[PBEsol on rescaled r2SCAN geometries] Ta5N6 (space group P6_3/mcm, #193), bound O–vacancy pair, with the vacancy on the N site,, O coordinated by 5 Ta and 1 N, vacancy formation energy included, O from H2O releasing H2, removed N referenced to elemental N (remark: not checked against measurements; the real crystal is probably full of vacancies, unlike this ideal one): solution energy without ZPE correction = 1.64 eV, solution energy with zero-point vibrational energy (ZPVE) evaluated at the r2SCAN level = 1.41 eV
[r2SCAN meta-GGA] titanium disilicide (space group No. 70), K at the Ti position (remark: not checked against measurements): solution energy of K relative to bulk K and bulk Ti = 7.55 eV
[r2SCAN meta-GGA] Ta2N (space group P-31m), Pt on Ta's site, rich limits set by the pure elements or spontaneous vacancies, ignoring other compounds (remark: not checked against measurements): solution energy of Pt under Ta-rich conditions, relative to bulk Pt = 2.45 eV, solution energy of Pt under N-rich conditions, relative to bulk Pt = 0.90 eV
[HSE06 on r2SCAN geometries] iridium interstitial in amorphous HfAl2O5, net charge +1, Fermi energy at midgap, cell average over ground-state sites (remark: not checked against measurements; a learned potential made the glass; the glass settled further in some cells): incorporation energy relative to an isolated Ir atom = -4.18 eV
[DD-PBE0 on r2SCAN geometries] an extra Ga atom in silicon-rich hydrogenated amorphous silicon nitride (SiN:H) with 13% H, charge +1, Fermi level at mid-gap, mean over cells' lowest sites (remark: not checked against measurements; the glass is a bond-switching model): incorporation energy relative to an isolated Ga atom = -1.32 eV
[RPBE on r2SCAN geometries] Ta4N5 (space group I4/m, #87), Fe(N) center, most favorable crystallographically distinct site (remark: not checked against measurements): dissolution energy of Fe with bulk Fe and N2 as reference states = 2.87 eV
[r2SCAN+rVV10 on r2SCAN geometries] lanthanum interstitial in amorphous CaMgSi2O6, net charge +3, Fermi energy at midgap, cell average over ground-state sites (remark: not checked against measurements; a learned potential made the glass): dissolution energy relative to bulk La = -4.59 eV, incorporation energy relative to an isolated La atom = -8.81 eV
[r2SCAN meta-GGA] vanadium(III) nitride (space group P-6m2, #187), Os(N) center (remark: not checked against measurements): dissolution energy of Os with bulk Os and N2 as reference states = 11.15 eV
[PBEsol on r2SCAN geometries] ScAl (space group Pm-3m), Ca on Sc's site (remark: not checked against measurements): solution energy of Ca relative to bulk Ca and bulk Sc = 0.83 eV
[PBEsol on r2SCAN geometries] titanium diboride (space group P6/mmm, #191), Au(i) center (remark: not checked against measurements; may not be converged with the cell's size; it pushes an atom of B off its site): dissolution energy of Au, referenced to bulk Au = 11.22 eV
[RPBE on r2SCAN geometries] Nb4N3 (space group I4/mmm, #139), Re(i) center (remark: not checked against measurements): dissolution energy of Re, referenced to bulk Re = 6.99 eV
[PBEsol on rescaled r2SCAN geometries] titanium monosilicide (space group Pnma, #62), bound I–vacancy pair, with the vacancy on the Ti site,, I next to 6 Si and 4 Ti, displaced Si neighbours, energy includes creating the vacancy, HI precursor with H2 by-product as I source, removed Ti to pure Ti (remark: not checked against measurements): solution energy without ZPE correction = 5.53 eV, solution energy with zero-point vibrational energy (ZPVE) evaluated at the r2SCAN level = 5.55 eV
[r2SCAN meta-GGA] Ta2AlC (space group P63/mmc), Mn on C's site (remark: not checked against measurements): dissolution energy of Mn with bulk Mn and diamond as reference states = 6.24 eV
[r2SCAN meta-GGA] HfN (space group Fm-3m), Os on N's site, rich limits set by the pure elements or spontaneous vacancies, ignoring other compounds (remark: not checked against measurements): solution energy of Os under Hf-rich conditions, relative to bulk Os = 5.05 eV, solution energy of Os under N-rich conditions, relative to bulk Os = 5.94 eV
[DD-PBE0 on r2SCAN geometries] germanium interstitial in amorphous Zr2Al2O7, net charge +3, Fermi energy at midgap, cell average over ground-state sites (remark: not checked against measurements; a learned potential made the glass): incorporation energy relative to an isolated Ge atom = -2.19 eV
[RPBE on r2SCAN geometries] NbAl3 (space group I4/mmm), Mg on Nb's site, rich limits set by the pure elements or spontaneous vacancies, ignoring other compounds (remark: not checked against measurements): solution energy of Mg under Nb-rich conditions, relative to bulk Mg = 2.56 eV, solution energy of Mg under Al-rich conditions, relative to bulk Mg = 0.89 eV
[r2SCAN meta-GGA] TaC (space group Fm-3m), S trapped at a vacancy of Ta, S next to 5 Ta and 6 C, host C displaced off the lattice sites, including the vacancy's formation, S taken from S2 gas, removed Ta referred to the pure element (remark: not checked against measurements): solution energy without ZPE correction = 5.61 eV, dissolution energy including zero-point vibrational energy = 5.65 eV
[optB86b-vdW on r2SCAN geometries] Mo3Al (space group Pm-3n, #223), Au(Mo) center, Δμ_i ≤ 0 and vacancy E_f ≥ 0 as the only bounds on the rich limits, no limits from other compounds (remark: not checked against measurements): solution energy of Au under Mo-rich conditions, relative to bulk Au = 1.73 eV, solution energy of Au under Al-rich conditions, relative to bulk Au = 1.43 eV
[PBEsol on r2SCAN geometries] nickel disilicide (space group Fm-3m, #225), In(Ni) center (remark: not checked against measurements): solution energy of In relative to bulk In and bulk Ni = 5.28 eV
[optB86b-vdW on r2SCAN geometries] copper dialuminide (space group I4/mcm, #140), Sb(Al) center (remark: not checked against measurements): solution energy of Sb relative to bulk Sb and bulk Al = 0.73 eV
[DD-PBE0 on r2SCAN geometries] zinc interstitial in amorphous Si2N2O, total cell charge 0, mean over cells of the lowest-energy site (remark: not checked against measurements; a learned potential made the glass; the guest binds to a flaw of the glass in some cells; the glass settled further in some cells): incorporation energy relative to an isolated Zn atom = -0.39 eV
[r2SCAN meta-GGA] bismuth interstitial in amorphous Ru50Zr50, relaxation started from the biggest holes in the network, averaged over sites (remark: not checked against measurements; a learned potential made the glass): dissolution energy relative to bulk Bi = 0.55 eV, E_sol(TS) of the lowest-barrier hop, ref. bulk Bi = 1.80 eV
[PBEsol on r2SCAN geometries] an extra Y atom in organosilicate glass (SiCOH) with one methyl group to each Si, charge +2, Fermi level at mid-gap, mean over cells' lowest sites (remark: not checked against measurements; the glass is a bond-switching model): dissolution energy relative to bulk Y = 1.36 eV, incorporation energy relative to an isolated Y atom = -3.25 eV
[optB86b-vdW on r2SCAN geometries] cobalt disilicide (space group Fm-3m, #225), Pd(Si) center (remark: not checked against measurements): solution energy of Pd relative to bulk Pd and bulk Si = 1.20 eV